[WC] monoclinic intermetallic LaIn3Bi2(001) surface [C2/c, #15], 13.8 Å film (remark: doubtful: it includes the strain energy of another functional's geometry): surface energy per unit area = 0.5 J/m2
[r2SCAN meta-GGA] V4Cr [R-3m], (10-11) surface, 3.4 Å film: surface energy per unit area = 3.0 J/m2
[r2SCAN+rVV10] cubic intermetallic ZnInSn(110) surface [F-43m, #216], 9.3 Å film: surface energy per unit area = 0.6 J/m2
[r2SCAN meta-GGA] RuIr5Ga4 [P4/mmm], (101) surface, 11.2 Å film: surface energy per unit area = 2.0 J/m2